When the gas-phase dissociative electron attachment e⁻ + ZnEt(NHtBu) → Zn(NHtBu) + C2H5⁻ is calculated with PBE0-D3(BJ)//ωB97X-D3(BJ) (remark: not checked against measurements), the thermochemical threshold at 0 K is 3.25 eV.
When the gas-phase dissociative electron attachment e⁻ + GeCl(OMe) → GeCl + OCH3⁻ is calculated with r2SCAN-D4//ωB97X-D3(BJ) (remark: not checked against measurements), the thermochemical threshold at 0 K is 2.38 eV.
We ran B2GP-PLYP-D3(BJ)//ωB97X-D3(BJ) on the dissociative attachment process e + MoClI → I⁻ + MoCl in the gas phase (remark: not checked against measurements) and found that its thermochemical threshold at 0 K is -0.16 eV.
When the gas-phase dissociative ionization e⁻ + AlCl(SMe) → Al(SMe)⁺ + Cl + 2 e⁻ is calculated with PBE0-D3(BJ)//ωB97X-D3(BJ) (remark: not checked against measurements), the thermochemical threshold at 0 K is 11.55 eV.